Calculated properties

O solute at the Σ5(210)[001] STGB in fcc Ir, most stable site, solute coverage of 1 atom per 0.83 nm² by r2SCAN meta-GGA -> distance from the O solute to the nearest Ir atom 2.02 Å, net Bader charge of the O solute -0.92 e, Voronoi atomic volume of segregated O 12.3 Å³